Calculated properties

With HSE12+SOC, we obtain for SrInClBr2 (space group P21/m, no. 11) an electron effective mass m* of 0.86 m_e.

With SCAN+rVV10, we obtain for zirconium orthogermanate (space group I41/amd, no. 141) an electron effective mass m* of 0.59 m_e.

With HSE06, we obtain for Ba2HgPSb (space group P21/m, no. 11) an electron effective mass m* of 0.48 m_e.

With r2SCAN, we obtain for Ba3PbMg2F12 (space group Amm2, no. 38) an electron effective mass m* of 1.67 m_e.